First-principles data

Compound, System, Functional, Remark, Result
otherwise H-covered Si(110), "reaction SiHCl3(g) → SiCl3* + H* (dissociative adsorption) at two top atoms that surface each other across a trough (bare Si and bare Si), 1.25 nm² cell", transition-state theory on RPBE//r²SCAN+rVV10, r2SCAN+rVV10 missed its lab check on barriers, "common logarithm of the barrier-crossing frequency per free site, in s⁻¹, from the gas at 1 Torr and 400 °C -3.0; common logarithm of the barrier-crossing frequency per free site, in s⁻¹, from the gas at 1 Torr and 600 °C -1.8; common logarithm of the barrier-crossing frequency per free site, in s⁻¹, from the gas at 1 Torr and 800 °C -1.0; common logarithm of the barrier-crossing frequency per free site, in s⁻¹, from the gas at 1 Torr and 1000 °C -0.4"
α-cristobalite SiO2(101) with single silanols (one OH per surface Si) at 4.9 per nm², "reaction O-H* + WF6 → O-WF5* + HF (first ligand exchange), lateral cell area of 1.63 nm²", transition-state theory on RPBE//r²SCAN+rVV10, r2SCAN+rVV10 missed its lab check on barriers, "common logarithm of the barrier-crossing frequency per free site, in s⁻¹, from the gas at 1 Torr and 100 °C -20.6; common logarithm of the barrier-crossing frequency per free site, in s⁻¹, from the gas at 1 Torr and 200 °C -16.3; common logarithm of the barrier-crossing frequency per free site, in s⁻¹, from the gas at 1 Torr and 300 °C -13.5; common logarithm of the barrier-crossing frequency per free site, in s⁻¹, from the gas at 1 Torr and 400 °C -11.4"
otherwise H-terminated Si(110), "reaction AsH3(g) → AsH2* + H* (dissociative adsorption; AsH2 goes to the Si atom and H to the Ge atom) at two bonded surface atoms (bare Si and bare Ge), lateral cell area of 1.25 nm²", transition-state theory on HSE06-D3(BJ)//r²SCAN+rVV10 with a ωB97M-V cluster correction, r2SCAN+rVV10 missed its lab check on barriers, "common logarithm of the barrier-crossing frequency per free site, in s⁻¹, from the gas at 1 Torr and 400 °C 2.3; common logarithm of the barrier-crossing frequency per free site, in s⁻¹, from the gas at 1 Torr and 600 °C 2.3; common logarithm of the barrier-crossing frequency per free site, in s⁻¹, from the gas at 1 Torr and 800 °C 2.4; common logarithm of the barrier-crossing frequency per free site, in s⁻¹, from the gas at 1 Torr and 1000 °C 2.5; log10[k(400 °C)/s⁻¹], starting from the adsorbed state 6.9; log10[k(600 °C)/s⁻¹], starting from the adsorbed state 8.3"
"clean strained Ge(001)-(2×1), ε∥ = +1.5%", "reaction PH3(g) → PH2* + H* (dissociative adsorption) at the two atoms of one dimer (bare Ge and bare Ge), lateral cell area of 2.64 nm²", transition-state theory on RPBE//r²SCAN+rVV10, r2SCAN+rVV10 missed its lab check on barriers, "common logarithm of the barrier-crossing frequency per free site, in s⁻¹, from the gas at 1 Torr and 300 °C -1.8; common logarithm of the barrier-crossing frequency per free site, in s⁻¹, from the gas at 1 Torr and 400 °C -1.2; common logarithm of the barrier-crossing frequency per free site, in s⁻¹, from the gas at 1 Torr and 500 °C -0.8; log10[k(300 °C)/s⁻¹], starting from the adsorbed state 5.7; log10[k(400 °C)/s⁻¹], starting from the adsorbed state 6.7; log10[k(500 °C)/s⁻¹], starting from the adsorbed state 7.4"
β-Si3N4(0001) with 6.0 surface NH2 and 6.0 surface NH species per square nanometre, "reaction N-H* + MoF6 → N-MoF5* + HF (first ligand exchange), lateral cell area of 1.50 nm²", transition-state theory on HSE06-D3(BJ)//r²SCAN+rVV10 with a ωB97M-V cluster correction, r2SCAN+rVV10 missed its lab check on barriers; a lower path may exist, "common logarithm of the barrier-crossing frequency per free site, in s⁻¹, from the gas at 1 Torr and 200 °C -1.8; common logarithm of the barrier-crossing frequency per free site, in s⁻¹, from the gas at 1 Torr and 300 °C -1.4; common logarithm of the barrier-crossing frequency per free site, in s⁻¹, from the gas at 1 Torr and 400 °C -1.0; log10[k(100 °C)/s⁻¹], starting from the adsorbed state -3.7; log10[k(200 °C)/s⁻¹], starting from the adsorbed state -0.2; log10[k(300 °C)/s⁻¹], starting from the adsorbed state 2.0"